{"compound": "hexagonal vanadium diboride", "system": "(0001) in-plane biaxial strain of -2.4%", "method": "LDA", "DOS near EF (about ±0.2 eV) [states/eV per atom]": 0.398, "mean magnitude of the group velocity on the Fermi surface [10⁵ m/s]": 5.071, "energy difference ΔE with respect to the unstrained lattice [meV per atom]": 22.35, "average of the two in-plane principal stresses (tension taken as positive) [GPa]": -20.58}
{"compound": "AgNi", "space_group": "Pmma", "method": "HISS", "remark": "doubtful: the cell isn't fully relaxed", "DOS near EF (about ±0.2 eV) [states/eV per atom]": 0.263, "spin polarization P close to the Fermi level [%]": -3.35, "largest single-site spin moment (m_max) [Bohr magnetons]": 1.017}